a-InGaZnO4 at a low density of 5.24 g/cm³, In atom (bonded to 5 O; 3.76 Å from the defect) at an O vacancy holding one H (charge -1; as H on metal; the missing O was bonded to 1 Ga and 2 Zn; nearest metals Zn at 1.6 Å, Ga at 1.7 Å, Zn at 2.1 Å, Zn at 2.8 Å and Zn at 3.7 Å)
functional: LAK on r2SCAN geometries
remark: such values missed their lab check, which had only other elements; a learned potential made the glass; it may ionize in a larger cell; metals trap two of the electrons, and in HSE06 such forms are almost never as stable as charge +1
quadrupole coupling constant C_Q of ¹¹⁵In: -197 MHz

In-Zn-O in the amorphous phase (In:Zn at. ratio 1:3), In atom (bonded to 5 O at 2.08 to 2.31 Å), defect-free, quenched sample 3
functional: HSE06 on r2SCAN geometries
remark: such values missed their lab check, which had only other elements; a learned potential made the glass
quadrupole coupling constant C_Q of ¹¹⁵In: 274 MHz